{"formula": "AlGaPdRu", "sg": "#216", "xc": "vdW-DF2", "DOS near EF (about ±0.4 eV) [states/eV per atom]": 0.471}